DFT results

Within RPBE, chalcopyrite zinc tin phosphide (remark: of the electrons alone, at long wavelengths) is found to have a refractive index n of 3.51 and an optical anisotropy Δn of 0.0151.
Within r2SCANh, zinc molybdate (P-1, #2) (remark: of the electrons alone, at long wavelengths) is found to have a refractive index n of 1.84 and an optical anisotropy Δn of 0.0561.
When Be2(BO3)(OH) (Pbca) is measured, the refractive index is 1.591 (hambergite, at 589 nm, single tabulated index) and the size of the birefringence is 0.072 (hambergite, single crystal, at 589 nm, natural mineral). Within PBE, Be2(BO3)(OH) (Pbca) (remark: of the electrons alone, at long wavelengths) is found to have a refractive index n of 1.62 and an optical anisotropy Δn of 0.0825.
orthorhombic CsPbBr3 (Pnma) (on the r2SCAN+rVV10 structure) was studied in r2SCAN (remark: of the electrons alone, at long wavelengths), where its refractive index n equals 2.02 and its optical anisotropy Δn equals 0.0626.
As measured, Se (P3221) has a refractive index of 2.737 (trigonal, class 32, single crystal, at 1150 nm, in the basal plane) and a size of the birefringence of 1.04 (trigonal). Within HSEsol, trigonal selenium (P3₂21, #154) (remark: of the electrons alone, at long wavelengths) is found to have a refractive index n of 2.95 and an optical anisotropy Δn of 0.683.
Experiment gives SrF2 (Fm-3m) a refractive index of 1.442 (C1, at 589 nm). fluorite-type strontium fluoride was studied in HSEsol (remark: of the electrons alone, at long wavelengths), where its refractive index n equals 1.46 and its optical anisotropy Δn equals 0.000.
BaLa2ZnO5 (I4/mcm) was studied in PBE+D3 (remark: of the electrons alone, at long wavelengths), where its refractive index n equals 2.20 and its optical anisotropy Δn equals 0.0273.
As measured, KI (Fm-3m) has a refractive index of 1.6731 (at 546 nm, 293 K). B1 potassium iodide was studied in r2SCAN+rVV10 (remark: of the electrons alone, at long wavelengths), where its refractive index n equals 1.67 and its optical anisotropy Δn equals 0.000.